Simulation summary

| Compound | Space group | System | Method | Remark | Result |
|---|---|---|---|---|---|
| InAlN2 | Pna21 | N on In's site | DFT-HSE06 | - | transition level (0/2+) above Ev 1.18 eV; transition level (0/2+) below Ec 1.59 eV; acceptor level (-/0) above Ev 2.53 eV; acceptor level (-/0) below Ec 0.25 eV |
| BaMg(CO3)2 | R-3c | Ba on Mg's site | r2SCAN with HSE06 band edges | further charges may be stable | donor level (0/+) above Ev 1.17 eV; donor level (0/+) below Ec 5.11 eV; transition level (2-/0) above Ev 5.20 eV; transition level (2-/0) below Ec 1.08 eV |